- CrCu7 in Fm-3m, neutral Cr-on-Cu antisite (next to 12 Cu), 32-atom cell, Cu-rich: LDA (remark: doubtful: it includes the strain energy of another functional's geometry) defect formation enthalpy ΔH_f -0.3 eV
- Pt2BiSe3 in R-3m, No. 166, V_Pt^0 (6-fold site), 48-atom supercell, referenced to the pure elements: GAM (remark: doubtful: it includes the strain energy of another functional's geometry) defect formation enthalpy ΔH_f -0.2 eV
- HfZr4Ag in P4/mmm, neutral Zr vacancy (next to 4 Ag and 8 Zr), 24-atom cell, from the pure elements: TM (remark: doubtful: it includes the strain energy of another functional's geometry) defect formation enthalpy ΔH_f 2.7 eV
- ZrNbTe4 in C2/m, No. 12, Te_Nb^0, 36-atom supercell, referenced to the pure elements: MACE-MPA-0 (machine-learned potential) (remark: doubtful: it includes the strain energy of another functional's geometry) defect formation enthalpy ΔH_f 1.8 eV
- Zr4NiCu in P4/mcc, No. 124, Cu_Zr^0, 24-atom supercell, referenced to the pure elements: r2SCAN defect formation enthalpy ΔH_f 0.7 eV
- Ti5Ge2Si in Fmmm, neutral Ge vacancy, 32-atom cell, from the pure elements: r2SCAN defect formation enthalpy ΔH_f 2.9 eV
- InGaAl4Sb6 in P1, neutral Sb-on-Al antisite (site 2 of 4), 24-atom cell, from the pure elements: PBEsol defect formation enthalpy ΔH_f 1.5 eV
- Mg3Au2Zn2 in Cmmm, No. 65, H_i^0, 28-atom supercell, referenced to the pure elements: PBEsol defect formation enthalpy ΔH_f 0.4 eV
- ordered Sn0.25Si0.25Ge0.5 in Pmm2, No. 25, Sn_Si^0 (site 3 of 3), 32-atom supercell, referenced to the pure elements: SevenNet-0 (machine-learned potential) defect formation enthalpy ΔH_f 0.1 eV
- ZrV6Sn4 in C2/m, No. 12, N_i^0, 33-atom supercell, referenced to the pure elements: PBEsol (remark: doubtful: it relaxed to a cell whose proportions differ from the given one's by over 8%) defect formation enthalpy ΔH_f -2.7 eV
- Al3N2As in P3m1, No. 156, Li_i^0, 36-atom supercell, referenced to the pure elements: HSE06 (remark: doubtful: it includes the strain energy of another functional's geometry) defect formation enthalpy ΔH_f 0.3 eV
- Ga5Al7 in C2/m, No. 12, V_Al^0 (next to 6 Al and 6 Ga), 36-atom host supercell, Al-rich regime: r2SCAN defect formation enthalpy ΔH_f 0.2 eV